Calculated properties

bixbyite In<sub>2</sub>O<sub>3</sub>, In-site vacancy (VIn), charge +1, spin 1, on the In site with 6 O at a mean 2.19 Å, about C1 symmetry, nucleus: In with 6 O at 2.11 to 2.23 Å, 2.18 Å from the atom with the most spin
functional: r2SCAN on HSE06 geometries
remark: a lower, rearranged state exists; the state is in doubt
quadrupole coupling eQVzz/h of ¹¹⁵In: 157 MHz
net spin on the atom (in its Voronoi cell): -0.007 electrons

indium gallium zinc oxide InGaZnO<sub>4</sub> (P2/m, No. 10), Si–F defect pair (Si<sub>Ga</sub>–F<sub>i</sub>), Ga and Zn ordered in rows, charge +1, spin 1/2, about C1 symmetry, nucleus: In with 6 O at 2.15 to 2.25 Å, 4.93 Å from the atom with the most spin
functional: HSE06
remark: a lower, rearranged state exists
quadrupole coupling eQVzz/h of ¹¹⁵In: 194 MHz
field-gradient asymmetry η: 0.50
net spin on the atom (in its Voronoi cell): -0.001 electrons
net p spin on the atom (in its PAW sphere): -0.001 electrons